Computed values

Calculations on Bi on Ta's site in B-Ta2O5 (space group C2/c) with DD-RSH-CAM yield a shortest Bi–O bond length, q = -2 of 2.10 Å and a displacement of Bi from the lattice site in charge state -2 of 0.15 Å.
With DD-RSH-CAM, we obtain for a Bi dopant on a Zr site in HfZrO4 (space group P2_1) (ordered phase of the alloy) a shortest Bi–O bond length, q = +1 of 2.03 Å, a displacement of Bi from the lattice site in charge state +1 of 0.05 Å, a shortest Bi–O bond length, q = -1 of 2.19 Å and a displacement of Bi from the lattice site in charge state -1 of 0.10 Å.
Calculations on a Bi dopant on a Cu site in Cu2O (space group Pn-3m) with HSE06 hybrid DFT yield a shortest Bi–O bond length, q = +2 of 2.26 Å, a displacement of Bi from the lattice site in charge state +2 of 0.03 Å, a shortest Bi–O bond length, q = +1 of 2.27 Å, a displacement of Bi from the lattice site in charge state +1 of 0.01 Å, a shortest Bi–O bond length, q = 0 of 2.32 Å and a displacement of Bi from the lattice site in charge state 0 of 0.00 Å.
Calculations on a Bi dopant on a Pb site in Pb2ZrTiO6 (space group R3m) (substitutional site 3a, coordination number 9 with O ligands, mean bond length at the site 2.77 Å) with r2SCAN meta-GGA (remark: this charge state isn't settled) yield a shortest Bi–O bond length, q = -1 of 2.27 Å and a displacement of Bi from the lattice site in charge state -1 of 0.27 Å.